Within transition-state theory on optB88-vdW//r2SCAN+rVV10, the reaction AlCl3 → AlCl2* + Cl* on bare Cu(111) slab (at a gas pressure of 10 Pa, in a 0.88 nm² simulation cell) (remark: r2SCAN+rVV10 missed its lab check on sticking probabilities; the product can fall back, so it assumes a further step that takes 1 s) is found to have a log10 of the net turnover frequency in s⁻¹ at 150 °C, neglecting competing reactions of -1.8, a log10 of the net turnover frequency in s⁻¹ at 250 °C, neglecting competing reactions of -2.0, a log10 of the net turnover frequency in s⁻¹ at 350 °C, neglecting competing reactions of -3.4 and a log10 of the net turnover frequency in s⁻¹ at 450 °C, neglecting competing reactions of -4.5.
Within scalar-relativistic r2SCAN, the krypton–strontium neutral-atom pair in isolation (most stable electronic state found, E = 0 for the dissociated atoms) (remark: not checked against measurements) is found to have a V(r = 0.7 Å) of 686.8 eV, a V(r = 0.8 Å) of 433.0 eV, a V(r = 0.9 Å) of 287.7 eV, a V(r = 1 Å) of 196.4 eV, a V(r = 1.1 Å) of 136.2 eV and a V(r = 1.2 Å) of 95.99 eV.
TiO2:Si (rutile, 1 Si_Ti in 8 f.u.) ((001) film biaxially strained by -2%, C2/m structure, indexed on the parent rutile cell with a ≤ b, single domain, clamped at constant strain, 0 K) was studied in r2SCAN+rVV10 with PBEsol's Born charges and ε∞ (remark: this method missed its lab check; undoped rutile TiO2 comes out much too soft), where its out-of-plane εr between E = −1 and +1 MV/cm equals 102, its out-of-plane ΔP at 1 MV/cm equals 8.95 μC/cm2 and its electrostatic energy density stored at 1 MV/cm along the film normal equals 4.39 J/cm³.
Within PBE0-D3(BJ)//ωB97X-D3(BJ), the gas-phase dissociative electron attachment e⁻ + Ir(hfac)(C2H4)2 → Ir(C2H4)2⁻ + hfac (hfac: hexafluoroacetylacetonato) (remark: not checked against measurements) is found to have a thermochemical threshold at 0 K of 3.26 eV.
Within DFT (PBEsol), a pseudomorphic Ni overlayer on fcc Co(110) (remark: the same calculation in r2SCAN+rVV10 missed its lab check on wetting) is found to have an energy per atom to add ML 1, referenced to strain-free bulk metal (negative if wetting) of -0.13 eV, a layer-resolved formation energy per atom, ML 2, relative to unstrained bulk metal of 0.01 eV, a layer-resolved formation energy per atom, ML 3, relative to unstrained bulk metal of 0.00 eV, a γ(1 ML/substrate) − γ(bare substrate), with μ_metal = E_bulk of -0.24 J m⁻², an adsorption energy per atom of the first monolayer, free-atom reference (positive = exothermic) of 5.59 eV and an energy of the substrate-capped first monolayer relative to the uncapped overlayer, per film atom of 0.12 eV.
An interstitial O atom paired with a Si vacancy in β-Si3N4 (space group P63/m) (charge +3, spin 1/2, about C1 symmetry, nucleus: N with 2 N at 1.35 to 1.36 Å and 1 O at 1.37 Å, part of the defect and with the most spin) was studied in DD-PBE0 on HSE06 geometries, where its isotropic hyperfine parameter A_iso of ¹⁴N equals 63.1 MHz, its ¹⁴N dipolar HFCC A_dip (A∥ = A_iso + 2A_dip) equals 31.1 MHz, its ¹⁴N NQCC equals -5.67 MHz and its N↑ − N↓ in the atom's Voronoi cell equals 0.467 electrons.
3C-SiC (F-43m) with As on 3.7% of the Si sites (1.8×10²¹ cm⁻³) (periodic array of neutral dopants, at the undoped r2SCAN lattice, no spin-orbit coupling) was studied in HSE06 on r2SCAN geometries (remark: this method missed its lab check), where its calculated band gap change of the undoped host at the same electron concentration in a jellium background equals -0.076 eV, its m*e,opt of the undoped host at matched carrier density with jellium compensation equals 0.363 m_e and its Drude plasma frequency of the pristine host with the same electron concentration and a uniform compensating background equals 2.61 eV.
Within HSE06 (relaxed in HSE06), an interstitial O2 molecule in amorphous In2O3 (at a site beside a void where it rests at charge 0 as a triplet O2 molecule, with O bonded to In at 2.50 Å, and O bonded to no metal) (remark: a learned potential made the glass; not checked against measurements, and a related check on crystals missed; one site in one model; includes a lasting rearrangement of the glass) is found to have an effective correlation energy U of 0.90 eV.
Within PBE0-D3(BJ)//ωB97X-D3(BJ), gaseous Zr(MeCp)2 (name: bis(methylcyclopentadienyl)zirconium) (remark: the singlet is spin-contaminated, so the true gap is probably about twice this) is found to have a singlet–triplet splitting ΔEST (singlet minus triplet, no ZPE) of 0.15 eV.
the O-loss channel forming La(OH)⁻ in DEA to gaseous LaO(OH) was studied in CCSD(T)//ωB97X-D3(BJ) (remark: not checked against measurements), where its thermochemical threshold at 0 K equals 6.67 eV.
the transition state of the gas-phase reaction Si(CH3)3(NHSi(CH3)3) + C6H5OH → Si(CH3)3(OC6H5) + Si(CH3)3(NH2) (singlet path; second reactant: a molecular model of a phenolic hydroxyl; surface modeled: an oxidised carbon mask, or a resist) was studied in ωB97X-D3(BJ), where its distance between the H and N atoms of the bond being made equals 1.06 Å and its Mayer bond order (MBO) of the H–N bond being formed equals 0.79.
Within ωB97M-V without VV10//ωB97X-D3(BJ), gaseous NiCp(allyl) (name: (allyl)(cyclopentadienyl)nickel) is found to have a molecular dipole moment of 0.76 D.
An isolated [100] nanowire with a diameter of 1.65 nm, made of WSi2 (space group I4/mmm) (51 atoms per unit cell, composition W17Si34) was studied in r2SCAN meta-GGA (remark: not checked against measurements; magnetic here, unlike the bulk, perhaps spuriously), where its per-atom excess energy E_exc vs. bulk (0 K) equals 0.555 eV per atom and its excess energy normalized by the nominal surface area at 0 K equals 2.73 J m⁻².
Within r2SCAN+rVV10, the reaction Si-H + NH3 → Si-NH2 + H2 of one molecule with one Si-H bond in Si36N22C28H54 model of a-SiCN:H at 39 at% H (one 1.5 Å bond chosen for a low-energy saddle point, first coordination shell 2 H + 1 N + 1 C around the attacked Si and 1 Si around the leaving H) (remark: the glass is a bond-switching model) is found to have a zero-point contribution to the precursor-state energy (referenced to the gas-phase molecule and pristine glass) of 0.04 eV and a vibrational zero-point term in the reaction energy (starting from the free molecule and the gas-free glass, ending with the by-product as free gas) of -0.17 eV.
Within optB88-vdW//rev-vdW-DF2, the reaction NiCp(NO)* → Ni(Cp)* + NO* on Ni/Si-terminated NiSi(111) (remark: the same calculation in rev-vdW-DF2 missed its lab check) is found to have an ETS − EIS, with the adsorbed reactant as initial state of 0.28 eV and a transition-state energy relative to the gas-phase reactant of -2.57 eV.
gaseous HfMe (name: methylhafnium) was studied in PBE0-D3(BJ)//ωB97X-D3(BJ) (remark: not checked against measurements; more diffuse functions might bind the anion more; the ion is at best metastable), where its adiabatic electron affinity equals 0.21 eV and its vertical photodetachment energy of the anion equals 0.26 eV.